Computed values

Formula & Space group & System & Theory & Remark & Result \\
\hline
TiMoGa$_6$ & I4$_1$/amd & - & r²SCAN & - & density 7.74 g/cm³; energy above competing phases 19 meV/atom; cohesive energy 3.69 eV/atom; states at Fermi level 0.25 per eV per atom \\
MgZnTeSe & R3m & - & HSE06 & - & theoretical band gap 2.14 eV \\
BaAs & P-62m & - & r²SCAN & - & magnetic moment 0.00 μB/atom \\
Ni$_6$CuZnN$_2$ & Pm-3m & - & r²SCAN & - & bulk modulus 220 GPa \\
Hg4Hf5N4 & P-6m2 & - & r²SCAN & - & density 13.81 g/cm³; energy above competing phases 45 meV/atom; cohesive energy 5.23 eV/atom; states at Fermi level 0.29 per eV per atom \\
MgZnAl2GeTe3 & Pc & - & HSE06 with spin-orbit coupling where it matters, averaged at 300 K, over all directions & - & mean hole mass in HSE06 0.41 mₑ \\
δ-LiAlO$_2$ & - & ion: O, by: vacancy, directions: 3 & a learned potential (on structures that it relaxed and DFT didn't) & - & migration barrier for O by vacancies in all three directions, by a learned potential 2.40 eV \\
Nb$_7$VO$_{20}$ & Immm & - & PBEsol & - & magnetic moment 0.00 μB/atom \\
VS & Cmcm & - & r²SCAN & - & largest atomic moment 2.29 μB; magnetisation 0.00 T; lead of parallel spins over the best other order -290 meV per magnetic atom \\
Er3Cu3AlSi2 & Cmc21 & - & r²SCAN & - & shear modulus 63 GPa; Young's modulus 155 GPa \\
LiNi$_4$Co$_4$Ga$_3$O$_{16}$ & C2 & - & r²SCAN & - & volume 9.5 Å³/atom \\
KAlP$_2$ & C222$_1$ & - & HSE06 & - & volume 24.7 Å³/atom \\
Ba$_3$Zr$_2$S$_7$ & Cmcm & - & r2SCAN+rVV10 & - & mean surface energy of the equilibrium shape 0.64 J/m²; flatness of the equilibrium shape 1.05; elongation of the equilibrium shape 1.1; sphericity of the equilibrium shape 0.89; formation energy of a 5 nm particle -2.023 eV per atom \\
LiLu2CuSe4 & P2/m & - & r2SCAN+rVV10 & - & formation energy -1.62 eV/atom \\
Ge$_8$Se$_7$S & P-1 & (001) face & band alignment in G0W0 (on r2SCAN's bands) & - & ionisation energy by G0W0 5.52 eV; electron affinity by G0W0 3.89 eV; margin for making hydrogen at pH 7 by G0W0 0.14 eV; margin for making oxygen at pH 7 by G0W0 0.26 eV; limiting margin for splitting neutral water by G0W0 at the most stable face 0.14 eV \\
GaAl$_3$N$_4$ & I-42m & - & r²SCAN & - & magnetic moment 0.00 μB/atom \\
Nb$_3$C$_2$HS & P-3m1 & - & r²SCAN & - & volume 12.3 Å³/atom \\
Y$_6$RhTe$_5$ & C2/m & - & r2SCAN+rVV10 & the magnetic order is undecided & largest atomic moment 0.07 μB; magnetisation 0.03 T; size of the spin polarisation at Fermi level 59 %; lead of parallel spins over the best other order 1 meV per magnetic atom \\
MgRuN2 & I-42d & - & HSE06 & - & density 5.19 g/cm³; energy above competing phases 300 meV/atom \\
NaBaSnTaO$_6$ & P4/nmm & - & r²SCAN & - & volume 13.2 Å³/atom \\
Pb$_3$CdI$_8$ & P3m1 & - & r2SCAN+rVV10 & - & magnetic moment 0.00 μB/atom \\
Ni$_6$InTe$_2$ & I4mm & - & r²SCAN & - & formation energy -0.11 eV/atom \\
In$_2$Ta$_3$HSe$_6$ & P-3c1 & - & r2SCAN+rVV10 & - & formation energy -0.73 eV/atom \\
Ir2TbP (001) surface & P2_1/c & - & r²SCAN & - & surface energy 1.75 J/m2 \\